{"formula": "InPuSn2Cl8", "sg": "P-1, #2", "xc": "r²SCAN+rVV10 shifted to the HSE06 gap", "long-wavelength limit of the optical refractive index n∞": 1.93, "electronic part of the relative permittivity (εel)": 3.73, "optical constant n at 589 nm": 1.98, "long-wavelength refractive-index anisotropy": 0.070, "Δn at 589 nm": 0.075, "Abbe value": 24}
{"formula": "Cs4TcSiS6", "sg": "P1, #1", "xc": "r²SCAN+rVV10 shifted to the HSE06 gap", "long-wavelength limit of the optical refractive index n∞": 2.06, "electronic part of the relative permittivity (εel)": 4.24, "optical constant n at 589 nm": 2.31, "long-wavelength refractive-index anisotropy": 0.208, "Δn at 589 nm": 0.206, "threshold energy for direct absorption of 1 per micrometer [eV]": 2.09}
{"formula": "SrTiTeO6", "sg": "P312", "xc": "r²SCAN shifted to the HSE06 gap", "long-wavelength limit of the optical refractive index n∞": 1.91, "electronic part of the relative permittivity (εel)": 3.63, "optical constant n at 589 nm": 1.95, "long-wavelength refractive-index anisotropy": 0.110, "Δn at 589 nm": 0.123, "Abbe value": 31}
{"formula": "Fr2Ag2TiSe4", "sg": "C222", "xc": "r²SCAN+rVV10 shifted to the HSE06 gap", "long-wavelength limit of the optical refractive index n∞": 2.34, "electronic part of the relative permittivity (εel)": 5.46, "optical constant n at 589 nm": 2.54, "long-wavelength refractive-index anisotropy": 0.068, "Δn at 589 nm": 0.087, "threshold energy for direct absorption of 1 per micrometer [eV]": 2.73}